Computed values

We ran optB88-vdW on Cu₂In₂Te₃S (No. 5) (remark: doubtful: it includes the strain energy of another functional's geometry) and found that its ΔE_mix vs. I4̄2d CuInS₂ and I4̄2d CuInTe₂ is 16.36 meV per atom.